[hybrid DFT (HSE06)] •Si≡SiO2 dangling-bond center close to the interface between SiO2 and (110)-oriented Si0.75Ge0.25 biaxially strained to Si, 1.4 Å into the amorphous SiO2 from interface 1, total charge 0, reaction: Si-H + HCl → Si-Cl + H2 (remark: one path at one site in one model; not checked against measurements): EIS − [E(neutral passivated site) + E(HCl, gas)] = 0.54 eV, saddle-point energy measured from the neutral passivated site and a gas-phase HCl molecule at infinite separation = 1.87 eV, E(separated products) − E(separated reactants) = -0.22 eV